Calculations on Ti$_{2}$NbAl in P4/mmm, #123 with r2SCAN+SOC (remark: doubtful: it includes the strain energy of another functional's geometry) yield a formation energy per atom of -0.3 eV atom⁻¹.
Calculations on Mg$_{2}$HgSe$_{2}$Te in Cmc2$_{1}$, #36 with PBEsol yield a formation energy per atom of -0.8 eV atom⁻¹.
Calculations on Al7P2As3Sb2 in R3m with r2SCAN yield a formation energy per atom of -0.5 eV atom⁻¹.
Calculations on Ag$_{5}$Zn$_{3}$ in P2/m, #10 with MACE-MPA-0 (machine-learned potential) yield a formation energy per atom of 0.0 eV atom⁻¹.
Calculations on MgCdHg$_{2}$S$_{4}$ in Pmm2, #25 with PET-OMAD-S (machine-learned potential) yield a formation energy per atom of -0.6 eV atom⁻¹.
Calculations on Sr$_{2}$Ir in I4/mcm, #140 with PET-OMAD-S (machine-learned potential) yield a formation energy per atom of -0.1 eV atom⁻¹.
Calculations on BaSn$_{7}$P$_{10}$ in P1, #1 with SCAN (remark: doubtful: it includes the strain energy of another functional's geometry) yield a formation energy per atom of -0.1 eV atom⁻¹.
With rev-vdW-DF2, we obtain for Cs$_{2}$PbBr$_{4}$ in C2/m, #12 (remark: doubtful: it includes the strain energy of another functional's geometry) a formation energy per atom of -1.7 eV atom⁻¹.